DFT results

* unsupported (0001) nanosheet of 7 cation layers taken from the wurtzite polymorph of AlN (P6_3mc), bare: r²SCAN+rVV10 (remark: not checked against measurements; includes the effect of the field from its faces' net charge; it may have no barrier to the lower form; only metastable) excess stress per surface in the direction of the 3.10 Å cell edge (positive values tensile) -4.14 N/m, half the slab's total excess 2D stress perpendicular to the 3.10 Å lattice vector (tensile positive) -4.14 N/m, magnitude of the excess shear force per unit length per face along the 3.10 Å cell edge 0.00 N/m